First-principles data

the reaction SiH2Cl2* → SiHCl2* + H* on Co/Si-terminated CoSi(100) precovered with 3.2 Me-amd per nm², 1.56 nm² cell, Me-amd: N,N'-dimethylacetamidinate | optB88-vdW//rev-vdW-DF2 (remark: the same calculation in rev-vdW-DF2 missed its lab check on clean surfaces' barriers; the layer rearranges into a lower form than its reference; the layer has a lower arrangement that the search missed; only an estimate, as no saddle converged) | transition-state energy relative to the separately adsorbed products 0.53 eV